Simulation summary

HSE06 run on Lu2O2Te (space group P-3m1, trigonal), (10-10) plane strained biaxially by -1% finished: lattice constant c = 7.015 Å, density = 9.548 g/cm³, mean distance to the nearest neighbour = 2.379 Å, shortest distance from Lu to its first shell of neighbours = 2.206 Å, longest distance from Lu to its first shell of neighbours = 2.279 Å, strain normal to the (10-10) plane = 0.752 %